Simulation summary

With HSE06 on r2SCAN geometries, we obtain for a Ga atom (bonded to 4 O; 2.56 Å from the defect) at interstitial H (charge +1; as a hydroxyl; nearest metals Ga at 2.4 Å, Ga at 2.6 Å, Zn at 2.6 Å, Ga at 2.6 Å and Zn at 3.2 Å) in amorphous GaZnO_x (Ga/Zn = 2/1) (remark: such values missed their lab check; a learned potential made the glass) a ⁷¹Ga quadrupole coupling C_Q (eQV_zz/h) of -15.4 MHz.

With LAK on r2SCAN geometries, we obtain for a Ga atom (bonded to 4 O; 3.20 Å from the defect) at an O vacancy holding one H (charge -1; as H on metal; the missing O was bonded to 3 Ga; nearest metals Ga at 1.6 Å, Ga at 1.9 Å, Ga at 2.1 Å, Ga at 3.2 Å and Ga at 3.4 Å) in glassy Ga$_2$O$_3$ (remark: such values missed their lab check; a learned potential made the glass; metals trap two of the electrons) a ⁷¹Ga quadrupole coupling C_Q (eQV_zz/h) of 11.3 MHz.

Calculations on a Ga atom (bonded to 4 O; 2.49 Å from the defect) at an O vacancy holding one H (charge -1; as H on metal; the missing O was bonded to 1 In and 2 Ga; nearest metals Ga at 1.7 Å, In at 1.8 Å, Ga at 2.2 Å, Ga at 3.2 Å and Ga at 3.3 Å) in amorphous In-Ga oxide (In:Ga = 1:5) with LAK on r2SCAN geometries (remark: such values missed their lab check; a learned potential made the glass; metals trap two of the electrons, and in HSE06 such forms are almost never as stable as charge +1) yield a ⁷¹Ga quadrupole coupling C_Q (eQV_zz/h) of 25.3 MHz.

With DFT (r2SCAN), we obtain for a Ga atom (bonded to 4 O at 1.80 to 1.90 Å) (the higher in coupling of 2 such) in amorphous GaZnO_x (Ga/Zn = 1/1) (quenched, defect-free, sample ID 4) (remark: such values missed their lab check; a learned potential made the glass; the sign means little, as η is near 1) a ⁷¹Ga quadrupole coupling C_Q (eQV_zz/h) of 13.4 MHz and an electric-field-gradient (EFG) asymmetry η of 0.98.

With HSE06 on r2SCAN geometries, we obtain for a Ga atom (bonded to 4 O at 1.85 to 1.86 Å) in amorphous Ga-Zn oxide (Ga:Zn = 5:1) (defect-free, quenched sample 7) (remark: such values missed their lab check; a learned potential made the glass) a ⁷¹Ga quadrupole coupling C_Q (eQV_zz/h) of -9.5 MHz.

Calculations on a Ga atom (bonded to 5 O; 3.35 Å from the defect) at interstitial H (charge -1; as H on metal; nearest metals Ga at 1.7 Å, Zn at 1.8 Å, Ga at 2.8 Å, Ga at 3.0 Å and Ga at 3.1 Å) in amorphous In-Ga-Zn-O (In:Ga:Zn = 1:4:1) with LAK on r2SCAN geometries (remark: such values missed their lab check; a learned potential made the glass; usually not the lowest form at this charge) yield a ⁷¹Ga quadrupole coupling C_Q (eQV_zz/h) of 17.5 MHz.

With DFT (r2SCAN), we obtain for a Ga atom (bonded to 4 O; to 5 O without the defect; 3.25 Å from the defect) at an O vacancy (charge 0; the missing O was bonded to 1 In and 3 Ga; nearest metals Ga at 1.6 Å, Ga at 1.7 Å, Ga at 2.3 Å, In at 2.7 Å and Ga at 3.2 Å) in amorphous InGaO_x (In/Ga = 1/2) (remark: such values missed their lab check; a learned potential made the glass) a ⁷¹Ga quadrupole coupling C_Q (eQV_zz/h) of -15.0 MHz and an electric-field-gradient (EFG) asymmetry η of 0.53.

Calculations on a Ga atom (bonded to 5 O at 1.82 to 2.23 Å) in amorphous In-Ga-Zn-O (In:Ga:Zn = 2:3:1) (quenched, defect-free, sample ID 6) with HSE06 on r2SCAN geometries (remark: such values missed their lab check; a learned potential made the glass) yield a ⁷¹Ga quadrupole coupling C_Q (eQV_zz/h) of 17.4 MHz.

Calculations on a Ga atom (bonded to 4 O; 3.35 Å from the defect) at an O vacancy (charge 0; the missing O was bonded to 2 In and 1 Ga; nearest metals In at 1.7 Å, In at 1.9 Å, Ga at 2.6 Å, Ga at 3.1 Å and Ga at 3.4 Å) in amorphous In-Ga-Zn-O (In:Ga:Zn = 3:2:1) with LAK on r2SCAN geometries (remark: such values missed their lab check; a learned potential made the glass) yield a ⁷¹Ga quadrupole coupling C_Q (eQV_zz/h) of -22.7 MHz.

With LAK on r2SCAN geometries, we obtain for a Ga atom (bonded to 5 O; 2.94 Å from the defect) at an O vacancy with one H 2.3 Å away (charge -1; as H on metal; the missing O was bonded to 2 In and 1 Zn; the metals nearest to the vacant site are In at 1.6 Å, In at 1.8 Å, Zn at 2.3 Å, Zn at 2.8 Å and Zn at 3.3 Å) in amorphous In-Ga-Zn-O (In:Ga:Zn = 2:1:2) (remark: such values missed their lab check; a learned potential made the glass; metals trap two of the electrons, and in HSE06 such forms are almost never as stable as charge +1) a ⁷¹Ga quadrupole coupling C_Q (eQV_zz/h) of -20.3 MHz.

Calculations on a Ga atom (with a share of the trapped electrons; neighbours O at 1.86, 1.93 and 1.93 Å; nearest metal Ga at 2.55 Å; 1.32 Å from the defect) at an O vacancy (charge 0; the missing O was bonded to 2 Ga and 1 Zn; nearest metals Ga at 1.3 Å, Ga at 1.5 Å, Zn at 3.1 Å, Ga at 3.9 Å and In at 3.9 Å) in amorphous InGaZnO4 of low density (5.24 g/cm³) with LAK on r2SCAN geometries (remark: such values missed their lab check; a learned potential made the glass) yield a ⁷¹Ga quadrupole coupling C_Q (eQV_zz/h) of -15.1 MHz and an electric-field-gradient (EFG) asymmetry η of 0.58.